DFT results

Q: What does DD-PBE0 on HSE06 geometries give for the germanium-carbon pair (Ge_C–Cᵢ) in cubic diamond (carbon) (charge -1, spin 1/2, about Cs symmetry, nucleus: C with 4 C at 1.44 to 1.60 Å, 2.26 Å from the atom with the most spin, mean of 2 alike)?
A: The carbon-13 contact hyperfine coupling is 32.4 MHz, the axial component b of the carbon-13 hyperfine tensor (A∥ = a + 2b) is 3.38 MHz and the net unpaired spin inside the atomic Voronoi polyhedron is 0.028 electrons.

Task: estimate the HSE06 at r2SCAN's lattice result for Mg on In's site next to P on In's site in zinc-blende InP (space group F-43m) (charge 0, C1 symmetry, local vibrational mode: the highest of 12 found about its light atoms) (remark: further local modes may be missing).
Answer: vibrational wavenumber in the harmonic approximation using a cell with 64 sites and a single k point 384 1/cm

Task: estimate the r2SCAN on HSE06 geometries result for the carbon-oxygen pair (C_N–O_N) in sinoite (disilicon dinitride oxide) (charge +1, spin 1/2, about C1 symmetry, nucleus: O with 2 Si at 1.61 to 1.63 Å, 2.76 Å from the atom with the most spin).
Answer: nuclear quadrupole coupling constant of ¹⁷O -4.90 MHz and net unpaired spin inside the atomic Voronoi polyhedron 0.023 electrons

Task: estimate the r2SCAN meta-GGA result for interstitial palladium (Pdᵢ) in Zn₇MgSe₈ (space group No. 216) (atomically ordered alloy) (remark: the spin is unsure; a lower state may be missing).
Answer: N_unpaired (q = +2) 2, N_unpaired (q = +1) 1, N_unpaired (q = 0) 0.0, on-site magnetic moment of Pd in the +2 charge state, integrated over the PAW sphere 0.82 Bohr magnetons and on-site magnetic moment of Pd in the +1 charge state, integrated over the PAW sphere 0.53 Bohr magnetons

Task: estimate the r2SCAN+rVV10 result for a single Na adatom on uncoated InAs(110) (remark: this method missed its lab check on metal adatoms).
Answer: Eb of the adatom relative to the free atom (negative = bound) -1.696 eV

Q: What does r2SCAN meta-GGA give for Zn segregant at the Ti-terminated Ir(111)/TiN(111) coincidence interface (areal solute density 1/1.02 nm⁻², commensurate 16:13 surface cells, θ = 13.9°, ε(TiN) = 0.8%, 0.8%) (remark: not checked against measurements; an idealized interface, with no sites tried inside the TiN; the conductor would break within itself first)?
A: The E_seg^FS, solute from a bulk substitutional site in Ir to the TiN fracture surface (negative = binding) is -0.01 eV.

Q: What does HSE06 hybrid DFT give for O_i near the a-Al₂O₃/a-InGa₃Zn₂O₈ interface (0.8 Å into the amorphous InGa3Zn2O8 from interface 1, bonded to 1 O + 1 Zn at charge +1, bonded to 1 Al + 1 Ga + 1 Zn at charge -2, Fermi level at the VBM of amorphous InGa3Zn2O8, against O2 molecules) (remark: one site in one model; includes a wider rearrangement of the stack; the defect moves or rebonds away from this site; not converged with the cell's size; its depth differs with its charge; not checked against measurements)?
A: The ΔEf, charge state -2 is 5.15 eV.

Q: What does r2SCAN meta-GGA give for the silicon-zirconium pair (Si_Y–Zr_Y) in C-type yttria (charge 0, C1 symmetry, local vibrational mode: the 3rd highest of 3)?
A: The normalized kinetic energy distribution (KED) weight in the mode for a neighboring O atom 1.71 Å away from the defect's Si is 0.40, the fraction of the mode's kinetic energy on an O atom 1.70 Å from the defect's Si (larger fraction of 2 such atoms) is 0.23, the fractional contribution of the defect's silicon atom to the kinetic energy of the mode is 0.21, the fraction of the mode's kinetic energy on an O atom 1.70 Å from the defect's Si (smaller fraction of 2 such atoms) is 0.06 and the angular deviation from ⟨110⟩ of the motion of the silicon atom in the defect is 20 degrees.

Q: What does r2SCAN meta-GGA give for ZnO (P63mc) at a doping level of 1.2×10²¹ cm⁻³ (2.78% substitution of Zn by As) (periodic array of neutral dopants, undoped r2SCAN lattice, site symmetry m, no SOC) (remark: not checked against measurements; another form is close in energy, and other methods may prefer it)?
A: The impurity potential seen by electrons 1.05 eV from EC at a crystal momentum transfer of 0.60 Å⁻¹ (rms matrix element × V_cell) is 140 eV Å³.

Task: estimate the rev-vdW-DF2 result for Ni(CO)₄ on Al/Ni-terminated NiAl(110) with 5.3 preadsorbed CH₃ per nm² (simulation cell of 0.94 nm² in the surface plane) (remark: this method missed its lab check on clean surfaces).
Answer: energy of adsorption (negative = exothermic) -1.66 eV and adsorption energy difference from the bare surface (positive if weaker) 0.07 eV

Task: estimate the ωB97M-V//r2SCAN+rVV10 result for InMe3 adsorbed on Ge(111), with one H on each top Ge atom (coverage 0.80 per nm², reacted: split into InC2H6 (on Ge) and CH4 (with H from the surface, unbound), 1 In-C bond opened) (remark: not checked against measurements; other products may be lower).
Answer: reactive adsorption energy E_ads vs. gas-phase adsorbate (more negative = stronger binding) -1.59 eV

Q: What does r2SCAN-D4//ωB97X-D3(BJ) give for the gas-phase ion-pair formation e⁻ + Co(CO)(NO)(PMe3) → Co(CO)(PMe3)⁺ + NO⁻ + e⁻ (remark: not checked against measurements)?
A: The thermodynamic energy threshold E_thr at 0 K is 8.15 eV.